First-principles data

When rhombohedral Co4Ir3 [R-3m, rhombohedral] is calculated with r2SCAN, the modulus of rigidity (G) is 145 GPa and the Young's modulus is 366 GPa.

When rhombohedral Zr3NbC4 [R-3m, rhombohedral] is calculated with r2SCAN, the modulus of rigidity (G) is 187 GPa and the Young's modulus is 450 GPa.

We ran r²SCAN+rVV10 on tetragonal Cu2BeSiTe4 [I-42m, tetragonal] and found that its modulus of rigidity (G) is 32 GPa and its Young's modulus is 81 GPa.

We ran r2SCAN on hexagonal HfNbNi6 [P-6m2, hexagonal] and found that its modulus of rigidity (G) is 89 GPa and its Young's modulus is 236 GPa.

When Y4Pt3 [I-43d] is calculated with PBEsol, the modulus of rigidity (G) is 15 GPa and the Young's modulus is 42 GPa.

We ran r2SCAN on orthorhombic Mo3Rh4 [Immm, orthorhombic] and found that its modulus of rigidity (G) is 140 GPa and its Young's modulus is 362 GPa.

We ran r²SCAN+rVV10 on Cu2CdSnTe3S [Cm] and found that its modulus of rigidity (G) is 21 GPa and its Young's modulus is 56 GPa.

We ran r2SCAN on CuScSnS3 [Cmc21] and found that its modulus of rigidity (G) is 32 GPa and its Young's modulus is 77 GPa.

When Fe4Pt5Zn [P4/mmm] is calculated with r2SCAN, the modulus of rigidity (G) is 86 GPa and the Young's modulus is 227 GPa.

When orthorhombic Ti8Sn [Cmcm, orthorhombic] is calculated with r²SCAN+rVV10, the modulus of rigidity (G) is 44 GPa and the Young's modulus is 117 GPa.

We ran r2SCAN on tetragonal Co5Pt4 [I4/mmm, tetragonal] and found that its modulus of rigidity (G) is 89 GPa and its Young's modulus is 236 GPa.

We ran r2SCAN on cubic YTaRu2 [Fm-3m, cubic] and found that its modulus of rigidity (G) is 77 GPa and its Young's modulus is 203 GPa.